Calculated properties

formula; symmetry; case; functional; remark; result; measured
Y₃Cu₅; Cmcm; (041) slab; r²SCAN; -; γ_surf 1.23 J/m2; -
Sr₂Rh₂Si; C2/c; (110) slab; r²SCAN; -; E_vac − E_F 2.43 eV; -
Zr2Ni2Si3; Cmcm; compare: mixture; PBEsol against the same mixture relaxed again; -; ΔE vs. competing-phase mixture (PBEsol) 42 meV per atom; -
GdFe2Si2; I4/mmm; -; r²SCAN; -; "site magnetic moment (max.) 7.08 Bohr magnetons; magnetization 1.79 T; magnitude of the spin polarisation P at the Fermi energy 22 %; energy change from FM to the most stable non-FM ordering 11 meV per magnetic atom"; -
Zr₃AgN; Pm3̄m; -; r²SCAN; -; bulk modulus 154 GPa; -
CaCd₄Te₅; P3m1; -; GGA-PBEsol; -; "volumetric mass density 5.24 g cm⁻³; signed distance to the hull of all other phases (positive above) 83 meV per atom"; -
zincblende gallium arsenide; -; -; r²SCAN; -; formation energy -0.45 eV per atom; formation enthalpy -71 kJ/mol (298 K)
6H-perovskite LiBa₃Ir₂O₉; -; -; r²SCAN; the magnetic order is undecided; "site magnetic moment (max.) 0.79 Bohr magnetons; magnetization 0.00 T"; -